{"formula": "single Ti atom adsorbed at the B step edge (triangular microfacet) of Ir(111)", "xc": "RPBE", "remark": "the same calculation in r2SCAN+rVV10 missed its lab check on barriers", "upper-terrace surface diffusion activation energy, hop mechanism [eV]": 0.359, "activation energy for adatom hopping along the foot of the step [eV]": 0.326, "interlayer hopping barrier Ea, upper step edge → lower terrace [eV]": 0.603, "Ehrlich–Schwoebel barrier for hopping (step-descent saddle energy minus terrace saddle energy) [eV]": 0.366, "Eex for descent of the step (from the upper edge) [eV]": 0.683, "Ehrlich–Schwöbel barrier via atomic exchange (saddle-point energy at the step minus that on the terrace) [eV]": 0.446}
{"formula": "amorphous In-Ga-Zn oxide (In:Ga:Zn = 1:1:2)", "case": "O atom (neighbours Zn at 1.95 Å (which has 4 O), In at 2.16 Å (5 O), In at 2.17 Å (5 O); 3.26 Å from the defect) at an O vacancy with one H 3.6 Å away (charge 0; as H on metal; the missing O was bonded to 1 In, 1 Ga and 2 Zn; the metals nearest to the vacant site are In at 2.0 Å, In at 2.0 Å, Zn at 2.1 Å, Ga at 2.6 Å and Zn at 3.3 Å)", "xc": "r²SCAN", "remark": "not checked against measurements; a learned potential made the glass; it may ionize in a larger cell; this form is never the stable one in HSE06", "¹⁷O Fermi contact term [MHz]": -80.0, "¹⁷O HFC tensor principal value of least magnitude [MHz]": -72.0, "intermediate-magnitude ¹⁷O A-tensor principal component [MHz]": -72.0, "principal ¹⁷O HFCC (largest in magnitude) [MHz]": -95.0}
{"formula": "monoclinic HfO2", "sg": "#14", "case": "C(O)–Sr(Hf) center, charge -1, spin 1/2, on the O site with 3 Hf at a mean 2.08 Å, about C1 symmetry, nucleus: Hf with 7 O at 2.04 to 2.23 Å, 3.11 Å from the atom with the most spin", "xc": "r2SCAN on HSE06 geometries", "integrated spin magnetization in the atom's Voronoi volume [electrons]": 0.010}
{"formula": "single O_ad on clean NiSi(010) (standard Pnma setting, b shorter than a and c)", "xc": "RPBE", "remark": "not checked against measurements; probably depends on the cell's size; the thin slab distorts; the surface is metastable, as it has a lower form", "atomic adsorption energy with respect to the isolated atom (negative means binding) [eV]": -5.964}
{"formula": "sapphire (Al2O3)", "case": "Ni(Al) center, charge 0, spin 1/2, about C1 symmetry, nucleus: Al with 6 O at 1.84 to 1.98 Å, 3.49 Å from the atom with the most spin", "xc": "HSE", "remark": "the isotropic part lacks core polarization", "²⁷Al Fermi contact coupling A_iso [MHz]": 3.24, "axial part b of the aluminum-27 hyperfine interaction (A∥ = A_iso + 2b) [MHz]": 0.78}
{"formula": "single Bi atom adsorbed at the B step edge (triangular microfacet) of Pt(111)", "xc": "transition-state theory on RPBE with PBEsol's prefactor", "remark": "the same calculation in r2SCAN+rVV10 missed its lab check on barriers; the program warned about an electronic state", "rate constant k(25 °C) per path for descent of the step by hopping [s⁻¹]": 1900, "rate constant k(100 °C) per path for descent of the step by hopping [s⁻¹]": 110000, "rate constant k(250 °C) per path for descent of the step by hopping [s⁻¹]": 1.3e+07, "rate constant k(400 °C) per path for descent of the step by hopping [s⁻¹]": 1.7e+08}
{"formula": "the aqueous cleavage of the Si-Cl bond of SiH3-Cl by HF", "case": "3 further explicit waters, etchant at 1 mol/L, associative path", "xc": "LC-ωPBE-D3(BJ)/SMD//B3LYP-D4", "remark": "this method missed its lab check; no saddle was found, so a constrained structure stands in for it", "Gibbs free energy of TS2 (Si–Cl bond cleavage) relative to the separated reactants at 25 °C [kJ mol⁻¹]": 17.7}
{"formula": "amorphous gallium-zinc oxide (5:1 Ga:Zn)", "case": "O atom (bonded to 3 Ga at 1.86 to 1.96 Å) (the highest in coupling of 3 such), defect-free, quenched sample 8", "xc": "LAK on r2SCAN geometries", "remark": "such values missed their lab check; a learned potential made the glass", "oxygen-17 quadrupolar coupling C_Q [MHz]": 6.38}